Simulation summary

Within r2SCAN on HSE06 geometries, the Hᵢ-Li_Al complex in w-AlN (charge +1, spin 1, about Cs symmetry, nucleus: N with 3 Al at 1.90 to 1.94 Å and 1 Li at 2.03 Å, with the most spin, mean of 2 alike) (remark: the ground state is unsure) is found to have a quadrupolar coupling constant CQ for nitrogen-14 of 5.17 MHz and a spin density integrated over the atom's Voronoi cell of 0.695 electrons.
The In_Ga-F_N complex in hexagonal GaN (charge +1, spin 1/2, about Cs symmetry, nucleus: N with 3 Ga at 1.92 Å and 1 In at 2.12 Å, 2.12 Å from the atom with the most spin) was studied in r2SCAN on HSE06 geometries (remark: this charge is never the stable one), where its quadrupolar coupling constant CQ for nitrogen-14 equals -0.32 MHz and its spin density integrated over the atom's Voronoi cell equals 0.084 electrons.